We ran r2SCAN meta-GGA on an O atom (bonded to 3 Ga; 3.16 Å from the defect) at interstitial H (charge -1; as a hydroxyl; nearest metals Ga at 2.5 Å, Zn at 2.6 Å, Ga at 2.7 Å, Zn at 2.7 Å and Zn at 2.9 Å) in Ga-Zn-O in the amorphous phase (Ga:Zn at. ratio 2:1) (remark: not checked against measurements; a learned potential made the glass; metals trap two of the electrons; includes a lasting rearrangement of the glass; without the cell's charged background, about 0.2 eV higher per unit of positive charge; with the core hole its sign may differ) and found that its O 1s XPS binding energy shift (initial-state approximation) referenced to the mean of all O sites in the defect-free film is 0.31 eV and its initial-state ΔBE(O 1s) vs. the same atom without the defect is -0.49 eV.